Simulation summary

Q: What does r2SCAN meta-GGA give for MoTiAs2 [Pmc2_1]?
A: The ρ is 7.29 g/cm³, the energy relative to the most stable decomposition products is 25 meV atom⁻¹, the E_coh is 4.67 eV per atom and the N(E_F) is 0.36 per eV per atom.

Task: estimate the r2SCAN meta-GGA result for LuSrO2F [P-3m1].
Answer: total magnetic moment per atom 0.00 μB per atom

Q: What does r2SCAN meta-GGA give for Rh2NiTh3 [Cmcm]?
A: The formation energy is -0.79 eV per atom.

Task: estimate the r2SCAN meta-GGA result for MgLi2Ge [Pmmn].
Answer: formation energy -0.35 eV per atom